According to HSE06, Sb2F7 (space group P21/m) has a computed band gap of 5.35 eV. According to HSE06, palladous sulfate (PdSO4) (space group C2/c) has a computed band gap of 3.15 eV.